Computed values

With rev-vdW-DF2, we obtain for Ni(acac)2 adsorbed on Al/Ni-terminated NiAl(110) precovered with 1.8 CH3CH(CH2)CH3 per nm² (1.64 nm² cell, acac: acetylacetonate) a Bader charge on the adsorbate (net) of -0.94 e, a change in surface work function after adsorption of -0.45 eV and a maximum harmonic vibrational wavenumber of the adsorbate of 3116 1/cm.
With rev-vdW-DF2, we obtain for HCOO* on Cl-precovered Rh(211), 5.6 Cl nm⁻² (slab cell with a surface area of 1.07 nm²) a Bader charge on the adsorbate (net) of -0.50 e, a change in surface work function after adsorption of -0.25 eV and a maximum harmonic vibrational wavenumber of the adsorbate of 2947 1/cm.